r²SCAN+rVV10 predicts that HfCl4 adsorbed on a full inhibitor layer of 1,2-ethanedithiol (bound by ethanedithiol → C2H5S2* + ½ H2; 6.1 per nm²) on bare copper(111) (1.48 nm² cell) has a minimum Cl(molecule)–H(inhibitor) distance of 2.54 Å, a minimum Hf(molecule)–S(inhibitor) distance of 2.83 Å, a precursor Hf height above the top non-hydrogen atom of the undisturbed layer of 2.5 Å and a q_Bader of the adsorbed molecule of -0.07 e.
transition-state theory on optB88-vdW//r²SCAN+rVV10 gives (cyclopentadienyl)trimethoxohafnium adsorbed on a full inhibitor layer of acetic acid (bound by AcOH + OH* → C2H3O2* + H2O; 6.7 per nm²), less one molecule per cell, on amorphous HfO2 with 6.7 OH per nm² (1.19 nm² cell) (remark: not checked against measurements; one patch of a glass that a learned potential made; with estimated vibrations) an Arrhenius activation energy of molecular desorption at 250 °C of 0.86 eV, a base-10 logarithm of the rate constant for desorption of the intact molecule in s⁻¹ at 150 °C of 8.1, a base-10 logarithm of the rate constant for desorption of the intact molecule in s⁻¹ at 250 °C of 10.1 and a base-10 logarithm of the rate constant for desorption of the intact molecule in s⁻¹ at 350 °C of 11.4.
transition-state theory on optB88-vdW//r²SCAN+rVV10 predicts that the reaction [C6H5N]H* + AlH3(NMe3) → [C6H5N]AlH2(NMe3)* + H2 (AlH3(NMe3) = trihydrido(trimethylamine)aluminium) at a full inhibitor layer of aniline (bound by aniline → C6H6N* + ½ H2; 4.5 per nm²) on bare TiN(100) slab (1.78 nm² cell, gas at 10 Pa) (remark: not checked against measurements; its electronic state is in doubt; with estimated vibrations) has an Arrhenius activation energy Ea with the adsorbed state as initial state, T = 250 °C of 2.23 eV and a log10 of the surface reaction rate constant relative to the adsorbed state, k in s⁻¹, T = 250 °C of -9.0.
transition-state theory on optB88-vdW//r²SCAN+rVV10 gives bis(cyclopentadienyl)ruthenium adsorbed on (2×1)-reconstructed Si(100) with each dimer capped by one OH and one H (OH groups all on the same side of the row) (1.18 nm² cell, gas at 10 Pa) (remark: not checked against measurements) a log10 θ_mol,eq (fractional, non-reactive) at 250 °C of -4.5.